compound, symmetry, case, theory, computed E_gap [eV]
Bi6WO12, R-3, +4.5% shear strain between [1-100] and [11-20], HSE06, 3.36